melt-quenched amorphous InGaZnO$_{4}$ (quench rate 270 K/ps), O atom (bonded to 1 In, 1 Ga and 2 Zn; 3.97 Å from the defect) at an O vacancy holding one H (charge -1; as H on metal; the missing O was bonded to 1 In, 1 Ga and 2 Zn; nearest metals Zn at 1.7 Å, Zn at 1.8 Å, Ga at 1.8 Å, In at 2.6 Å and Zn at 3.3 Å) by LAK on r²SCAN geometries (remark: such values missed their lab check; a learned potential made the glass; it may ionize in a larger cell; metals trap two of the electrons, and in HSE06 such forms are almost never as stable as charge +1) -> C_Q(¹⁷O) 2.73 MHz
amorphous 1:1:2 indium-gallium-zinc oxide, O atom (bonded to 1 Ga and 3 Zn; 3.39 Å from the defect) at an O vacancy holding one H (charge -1; as H on metal; the missing O was bonded to 1 In and 2 Zn; nearest metals Zn at 1.9 Å, Zn at 2.3 Å, Zn at 2.9 Å, In at 2.9 Å and Zn at 3.3 Å) by LAK on r²SCAN geometries (remark: such values missed their lab check; a learned potential made the glass; it may ionize in a larger cell; metals trap two of the electrons, and in HSE06 such forms are almost never as stable as charge +1; includes a lasting rearrangement of the glass) -> C_Q(¹⁷O) 3.18 MHz
amorphous 5:1:6 indium-gallium-zinc oxide, O atom (bonded to 2 In and 2 Zn; to 2 In and 1 Zn without the defect; 3.32 Å from the defect) at an O vacancy (charge +2; the missing O was bonded to 1 In and 3 Zn; nearest metals Zn at 1.8 Å, Zn at 2.4 Å, Zn at 2.5 Å, Zn at 2.9 Å and In at 3.2 Å) by LAK on r²SCAN geometries (remark: such values missed their lab check; a learned potential made the glass) -> C_Q(¹⁷O) -2.26 MHz
am-In$_{2}$O$_{3}$, O atom (bonded to 4 In; to 3 In without the defect; 3.02 Å from the defect) at interstitial H (charge -1; as H on metal; nearest metals In at 1.9 Å, In at 2.0 Å, In at 2.9 Å, In at 3.1 Å and In at 3.1 Å) by LAK on r²SCAN geometries (remark: such values missed their lab check; a learned potential made the glass; usually not the lowest form at this charge) -> C_Q(¹⁷O) -2.49 MHz
amorphous 1:3:2 indium-gallium-zinc oxide, O atom (bonded to 1 In and 2 Ga; to 1 In, 1 Ga and 1 Zn without the defect; 3.45 Å from the defect) at an O vacancy (charge 0; the missing O was bonded to 3 Ga; nearest metals Ga at 1.4 Å, Ga at 1.6 Å, Ga at 3.3 Å, Zn at 3.3 Å and Zn at 3.3 Å) by DFT (r2SCAN) (remark: such values missed their lab check; a learned potential made the glass) -> C_Q(¹⁷O) 4.29 MHz, EFG asymmetry parameter η 0.47
amorphous 10:1:1 indium-gallium-zinc oxide, O atom (bonded to 3 In at 2.09 to 2.21 Å), undefected host, quenched structure no. 3 by r²SCAN with semicore states (remark: such values missed their lab check; a learned potential made the glass) -> C_Q(¹⁷O) -4.17 MHz
a-In-Zn-O (cation ratio In:Zn = 1:1), O atom (bonded to 1 In and 2 Zn; 3.63 Å from the defect) at an O vacancy (charge +2; the missing O was bonded to 1 In and 3 Zn; nearest metals Zn at 1.9 Å, In at 2.1 Å, Zn at 2.2 Å, Zn at 3.1 Å and Zn at 3.2 Å) by HSE06 on r²SCAN geometries (remark: such values missed their lab check; a learned potential made the glass) -> C_Q(¹⁷O) 4.00 MHz
amorphous 2:1:1 indium-gallium-zinc oxide, O atom (bonded to 3 In and 1 Ga; 2.62 Å from the defect) at interstitial H (charge +1; as a hydroxyl; nearest metals Zn at 2.2 Å, Ga at 2.4 Å, Zn at 2.4 Å, In at 2.6 Å and In at 2.8 Å) by DFT (r2SCAN) (remark: such values missed their lab check; a learned potential made the glass) -> C_Q(¹⁷O) -2.08 MHz, EFG asymmetry parameter η 0.67
a-In-Ga-O (cation ratio In:Ga = 1:1), O atom (bonded to 2 In and 1 Ga; 3.82 Å from the defect) at interstitial H (charge -1; as a hydroxyl; nearest metals Ga at 2.5 Å, Ga at 2.5 Å, Ga at 2.5 Å, In at 2.5 Å and Ga at 3.1 Å) by LAK on r²SCAN geometries (remark: such values missed their lab check; a learned potential made the glass; metals trap two of the electrons, and in HSE06 such forms are almost never as stable as charge +1; includes a lasting rearrangement of the glass) -> C_Q(¹⁷O) 5.50 MHz
amorphous Ga-Zn oxide (Ga:Zn = 5:1), O atom (bonded to 3 Ga; to 2 Ga without the defect; 2.45 Å from the defect) at an O vacancy holding one H (charge +1; as H on metal; the missing O was bonded to 3 Ga; nearest metals Ga at 1.8 Å, Ga at 2.2 Å, Ga at 2.4 Å, Ga at 3.3 Å and Ga at 3.5 Å) by DFT (r2SCAN) (remark: such values missed their lab check; a learned potential made the glass) -> C_Q(¹⁷O) 4.97 MHz, EFG asymmetry parameter η 0.77
a-In-Ga-O (cation ratio In:Ga = 3:1), O atom (bonded to 4 In at 2.11 to 2.26 Å), undefected host, quenched structure no. 1 by HSE06 on r²SCAN geometries (remark: such values missed their lab check; a learned potential made the glass) -> C_Q(¹⁷O) -2.88 MHz
amorphous 1:3:6 indium-gallium-zinc oxide, O atom (bonded to 1 In and 3 Zn; 3.24 Å from the defect) at an O vacancy holding one H (charge +1; as H on metal; the missing O was bonded to 1 In, 1 Ga and 1 Zn; nearest metals Ga at 2.0 Å, Zn at 2.3 Å, In at 2.7 Å, Zn at 3.3 Å and Zn at 3.5 Å) by LAK on r²SCAN geometries (remark: such values missed their lab check; a learned potential made the glass; includes a lasting rearrangement of the glass) -> C_Q(¹⁷O) 2.10 MHz